DFT results

MoF6/β-Si3N4(0001) with 6.0 NH2 and 6.0 NH per nm², molecularly adsorbed at 0.67 per nm²; r2SCAN+rVV10 (remark: not checked against measurements; the gap nearly closes, so it's sensitive to the cell and method; at best metastable, as a reacted form is lower in r2SCAN+rVV10); adsorption energy (negative if bound) -1.09 eV
Zn(C2H5)2 on C2H5/Mo(110) at a precoverage of 3.6 C2H5/nm², surface cell area 1.12 nm²; RPBE//rev-vdW-DF2 (remark: the same calculation in rev-vdW-DF2 missed its lab check on clean surfaces; the layer rearranges into a higher form than its reference, and a lower one may exist; an adsorbed state may be short-lived); adsorption energy (negative if bound) 0.56 eV
SiMe3(NHSiMe3) adsorbed on bare monoclinic HfO2(-111), molecularly adsorbed at 0.76 per nm²; RPBE-D3//r2SCAN+rVV10 (remark: not checked against measurements; at best metastable, as a reacted form is lower in r2SCAN+rVV10); adsorption energy (negative if bound) -1.20 eV
SiMe4 adsorbed on Si(111), with one CH3 on each top Si atom, molecularly adsorbed at 0.87 per nm²; ωB97M-V//r2SCAN+rVV10 (remark: not checked against measurements); adsorption energy (negative if bound) -0.32 eV
ZrCl4 adsorbed on the clean α-Al2O3(0001) surface, molecularly adsorbed at 0.73 per nm²; RPBE-D3//r2SCAN+rVV10 (remark: not checked against measurements); adsorption energy (negative if bound) -3.77 eV
SiMe3Cl adsorbed on dried amorphous SiO2, with strained, exposed Si and 1.4 free OH per nm², molecularly adsorbed at 0.69 per nm²; rev-vdW-DF2//r2SCAN+rVV10 (remark: the same calculation in r2SCAN+rVV10 missed its lab check; one small patch, and a learned potential made the glass; the surface is metastable, as it has a lower form); adsorption energy (negative if bound) -0.63 eV
2-butyne adsorbed on bare Cu(111), molecularly adsorbed at 1.14 per nm²; r2SCAN+rVV10 (remark: this method missed its lab check); adsorption energy (negative if bound) -1.65 eV
adsorbed H2Se on bare W(110), molecularly adsorbed at 0.88 per nm²; RPBE (remark: the same calculation in r2SCAN+rVV10 missed its lab check; at best metastable, as a reacted form is lower in r2SCAN+rVV10); adsorption energy (negative if bound) -0.51 eV
atomic Cl adsorbed on Co/Si-terminated CoSi(100) precovered with 16.6 Si per nm², 1.56 nm² cell; RPBE//rev-vdW-DF2 (remark: the same calculation in rev-vdW-DF2 missed its lab check on clean surfaces; the surface itself rearranges; the layer rearranges into a lower form than its reference); adsorption energy (negative if bound) -3.94 eV
SiMe3Cl adsorbed on fluorinated bixbyite Y2O3(111), with 3.1 bridging F per nm², molecularly adsorbed at 0.52 per nm²; HSE06-D3//r2SCAN+rVV10 (remark: not checked against measurements; at best metastable, as a reacted form is lower in r2SCAN+rVV10); adsorption energy (negative if bound) -1.14 eV
SiH4 adsorbed on hydroxylated anatase TiO2(001), with 4.7 terminal OH per nm², coverage 0.78 per nm², intact; ωB97M-V//r2SCAN+rVV10 (remark: not checked against measurements; the real surface's reconstruction is left out); adsorption energy (negative if bound) -0.29 eV
AlMe2Cl adsorbed on fluorinated wurtzite ZnO(10-10), with 11.9 F per nm², molecularly adsorbed at 0.75 per nm²; HSE06-D3//r2SCAN+rVV10 (remark: not checked against measurements; counts from the monomer, though the vapour can be largely dimers; the surface is metastable, as it has a lower form; at best metastable, as a reacted form is lower in r2SCAN+rVV10; a bond of the surface opens); adsorption energy (negative if bound) -1.95 eV
RuO4 on CO/Ru(0001) at a precoverage of 7.9 CO/nm², surface cell area 1.02 nm²; RPBE//rev-vdW-DF2 (remark: the same calculation in rev-vdW-DF2 missed its lab check on clean surfaces; a bond is so stretched that an adsorbate may be little more than its pieces; an adsorbed state may be short-lived; it may split as it lands; a ligand has nearly left the adsorbed molecule); adsorption energy (negative if bound) -0.34 eV; change in adsorption energy from the clean surface (positive if weaker) 2.51 eV
SiH(NMe2)3 adsorbed on bare NiSi(010), in the setting Pnma, whose b is the shortest axis, molecularly adsorbed at 0.89 per nm²; rev-vdW-DF2 (remark: not checked against measurements; may include a relaxation of the slab itself; the thin slab distorts; the surface is metastable, as it has a lower form; at best metastable, as a reacted form is lower in r2SCAN+rVV10); adsorption energy (negative if bound) -1.61 eV
atomic H adsorbed on fluorinated monoclinic ZrO2(-111), with 18.0 F per nm², coverage 0.75 per nm²; r2SCAN+rVV10 (remark: not checked against measurements; the surface is metastable, as it has a lower form; a bond of the surface opens); adsorption energy (negative if bound) -1.08 eV; adsorption energy (against half a free H2 molecule) 1.26 eV
CH3NCH2 adsorbed on Si-terminated TiSi(210) (axes b < c < a); optB88-vdW//rev-vdW-DF2 (remark: the same calculation in rev-vdW-DF2 missed its lab check); adsorption energy (negative if bound) -1.66 eV; formation energy (against CH4(g), NH3(g) and H2(g)) 1.39 eV
O3 on the unpassivated (111) face of bixbyite-phase In2O3, molecularly adsorbed at 0.56 per nm²; ωB97M-V//r2SCAN+rVV10 (remark: at best metastable, as a reacted form is lower in r2SCAN+rVV10); adsorption energy (negative if bound) -1.08 eV
SiH3(NiPr2) on pristine freestanding graphene, molecularly adsorbed at 0.77 per nm²; r2SCAN+rVV10 (remark: not checked against measurements); adsorption energy (negative if bound) -0.54 eV
H2 adsorbed on Rh(111) precovered with 13.9 H per nm², 1.01 nm² cell; rev-vdW-DF2 (remark: this method missed its lab check on clean surfaces); adsorption energy (negative if bound) -0.19 eV